Computed values

We ran r2SCAN+rVV10 on a surface Ga atom (bonded to 3 N, and to C of the adsorbate; 0.2 Å above the adsorbate-free surface's top heavy atom) beside reacted SiMe3Cl (split into C2H6ClSi (on Ga and N) and CH3 (on Ga)) on pristine GaN (10-10) facet (coverage 1.01 per nm²) (remark: other products may be lower) and found that its shortest bond length Ga-N is 1.96 Å, its longest bond length Ga-N is 2.07 Å and its bond length Ga-C (to the adsorbate) is 1.98 Å.